First-principles data

LDA on r²SCAN+rVV10 geometries gives a free-standing (100) film of 2 cation layers cut from polar orthorhombic (Pca21) HfO2 (polar axis c, with 2 × (O replaced by 2 F) on each face per 25 Å² cell) (remark: not checked against measurements) a surface energy γ (mean of both faces, relative to the crystal and free HF and H2O at 0 K) of -1.15 J/m², a relative energy (references: monoclinic P21/c bulk, free HF and free H₂O, 0 K) of -855.6 meV per cation, an E_rel of the parent crystal (reference: bulk monoclinic P21/c) of 48.6 meV per cation and an abs(E_vac(top face) − E_vac(bottom face)) of 0.01 eV.
LDA on r²SCAN+rVV10 geometries gives a free-standing (201) film of 8 cation layers cut from antipolar orthorhombic (Pbca) ZrO2 (indexed on a 10.1 × 5.3 × 5.1 Å cell, with 3 H2O taken up on each face per 75 Å² cell) (remark: the same calculation in r2SCAN+rVV10 missed its lab check) a surface energy γ (mean of both faces, relative to the crystal and free H2O at 0 K) of 0.40 J/m² and a ΔE_ads per H₂O vs. the bare slab (exothermic if negative) of -2.010 eV.
r²SCAN+rVV10 gives a t-Hf₀.₅Zr₀.₅O₂ (001) slab in vacuum (P42/nmc, 6 cation layers) (indices for lattice parameters 3.6, 3.6 and 5.2 Å, cation planes alternately Hf and Zr, ε_biaxial = -1.5%, pristine surfaces) (remark: not checked against measurements) a surface energy γ (mean of both faces, relative to the equally strained crystal) of 1.68 J/m², an energy difference ΔE relative to the undeformed monoclinic (P21/c) bulk crystal of 557.5 meV per cation, an energy of the bulk counterpart under the same strain above the strain-free bulk P21/c phase of 123.8 meV per cation and an abs(E_vac(top face) − E_vac(bottom face)) of 0.00 eV.